Calculated properties

Formula  Case  Method  Remark  Result
pristine Ru(0001)  reaction Et2S → C4H9S* + H* (by C-H scission; Et2S = diethyl sulfide), 1.01 nm² periodic slab, gas held at 10 Pa  transition-state theory on rev-vdW-DF2//r2SCAN+rVV10  this method missed its lab check on sticking probabilities; assumes that the H is carried off  log10 of the net rate per site in s⁻¹, ignoring competing reactions (150 °C) 4.4; log10 of the net rate per site in s⁻¹, ignoring competing reactions (250 °C) 4.4; log10 of the net rate per site in s⁻¹, ignoring competing reactions (350 °C) 4.3; log10 of the net rate per site in s⁻¹, ignoring competing reactions (450 °C) 4.3
amorphous HfO₂ with 6.7 OH per 100 Å² of surface  reaction O-[C3H9Si]* + Hf(MeCp)2Me(OMe) → O-Hf(MeCp)2(OMe)* + [C3H9Si]Me (Hf(MeCp)2Me(OMe) = methoxo(methyl)bis(methylcyclopentadienyl)hafnium) at a full inhibitor layer of (dimethylamino)trimethylsilane (bound by SiMe3(NMe2) + H* → SiC3H9* + C2H7N; 2.5 per nm²), less one molecule per cell,, 1.19 nm² periodic slab, gas held at 10 Pa  transition-state theory on ωB97M-V//r2SCAN+rVV10  not checked against measurements; an unconfirmed saddle; one patch of a glass that a learned potential made; with estimated vibrations  log10 of the net rate per site in s⁻¹, ignoring competing reactions (150 °C) -27.4; log10 of the net rate per site in s⁻¹, ignoring competing reactions (250 °C) -22.9; log10 of the net rate per site in s⁻¹, ignoring competing reactions (350 °C) -20.1
bare (100) face of TiN  reaction MoOCl4 → MoOCl3* + Cl* at a full inhibitor layer of pyridine (bound by pyridine → C5H4N* + ½ H2; 4.5 per nm²), less one molecule per cell,, 1.78 nm² periodic slab, gas held at 10 Pa  transition-state theory on optB88-vdW//r2SCAN+rVV10  not checked against measurements; no saddle was found; the product can fall back, so it assumes a further step that takes 1 s; the products lie above the transition state; with estimated vibrations  log10 of the net rate per site in s⁻¹, ignoring competing reactions (250 °C) -3.5; log10 of the net rate per site in s⁻¹, ignoring competing reactions (400 °C) -2.7; log10 of the net rate per site in s⁻¹, ignoring competing reactions (550 °C) -2.2
methylated amorphous SiO₂ with 2.8 Si-CH₃/nm² and 1.4 OH/nm² (model of SiOCH)  reaction CoCp(CO)2 → Co(C5H5)(CO)* + CO (CoCp(CO)2 = dicarbonyl(cyclopentadienyl)cobalt) at a full inhibitor layer of bis(dimethylamino)dimethylsilane (bound by SiMe2(NMe2)2 + H* → SiC4H12N* + C2H7N; 0.7 per nm²), 1.45 nm² periodic slab, gas held at 10 Pa  transition-state theory on rev-vdW-DF2//r2SCAN+rVV10  not checked against measurements; one patch of a glass that a learned potential made; the slab may have a lower form; with estimated vibrations  log10 of the net rate per site in s⁻¹, ignoring competing reactions (150 °C) -26.4; log10 of the net rate per site in s⁻¹, ignoring competing reactions (250 °C) -21.5; log10 of the net rate per site in s⁻¹, ignoring competing reactions (350 °C) -18.2
amorphous Si₃N₄, surface groups: 4.3 NH₂/nm² + 4.3 NH/nm²  reaction N-H* + HfCl4 → N-HfCl3* + HCl at a full inhibitor layer of butylamine (bound by BuNH2 → C4H11N*; 1.7 per nm²), 1.16 nm² periodic slab, gas held at 10 Pa  transition-state theory on ωB97M-V//r2SCAN+rVV10  not checked against measurements; its edge-sharing tetrahedra may be unusually reactive; no saddle was found; one patch of a glass that a learned potential made; the products lie above the transition state; the slab has a lower form; with estimated vibrations  log10 of the net rate per site in s⁻¹, ignoring competing reactions (150 °C) 3.9; log10 of the net rate per site in s⁻¹, ignoring competing reactions (250 °C) 4.1; log10 of the net rate per site in s⁻¹, ignoring competing reactions (350 °C) 4.1
pristine W(110)  reaction C4H9* → C4H8 + H* at a full inhibitor layer of butanethiol (bound by BuSH → C4H9* + S* + ½ H2; 2.7 per nm²), surface cell area 1.48 nm²  transition-state theory on optB88-vdW//r2SCAN+rVV10  r2SCAN+rVV10 missed its lab check on layers' densities and losses; the loss may only thin the layer  log10 of the net rate per site in s⁻¹, ignoring competing reactions (150 °C) 6.2; log10 of the net rate per site in s⁻¹, ignoring competing reactions (250 °C) 8.5; log10 of the net rate per site in s⁻¹, ignoring competing reactions (350 °C) 10.0; log10 of the net rate per site in s⁻¹, ignoring competing reactions (450 °C) 11.0
amorphous Al₂O₃ with 7.2 OH per 100 Å² of surface  reaction SiH3Me → SiH2Me* + H* (SiH3Me = methylsilane), 1.11 nm² periodic slab, gas held at 10 Pa  transition-state theory on ωB97M-V//r2SCAN+rVV10  r2SCAN+rVV10 missed its lab check on sticking probabilities; includes a surface proton's move; one patch of a glass that a learned potential made; the product can fall back, so it assumes a further step that takes 1 s; the slab has a lower form; with estimated vibrations  log10 of the net rate per site in s⁻¹, ignoring competing reactions (150 °C) -18.1; log10 of the net rate per site in s⁻¹, ignoring competing reactions (250 °C) -17.4; log10 of the net rate per site in s⁻¹, ignoring competing reactions (350 °C) -16.9; log10 of the net rate per site in s⁻¹, ignoring competing reactions (450 °C) -16.5
pristine Mo(110)  reaction Mo(PhEt)2 → C16H19Mo* + H* (by C-H scission; Mo(PhEt)2 = bis(ethylbenzene)molybdenum) at a full inhibitor layer of acetic acid (bound by AcOH → C2H3O* + O* + ½ H2; 3.9 per nm²), less one molecule per cell,, 1.54 nm² periodic slab, gas held at 10 Pa  transition-state theory on r2SCAN+rVV10  not checked against measurements; an unconfirmed saddle; assumes that the H is carried off; the adsorbed precursor is ionized, so this holds only at about one per cell; the inhibitors move aside, over an unknown barrier; with estimated vibrations  log10 of the net rate per site in s⁻¹, ignoring competing reactions (150 °C) 4.2; log10 of the net rate per site in s⁻¹, ignoring competing reactions (250 °C) 4.1; log10 of the net rate per site in s⁻¹, ignoring competing reactions (350 °C) 4.1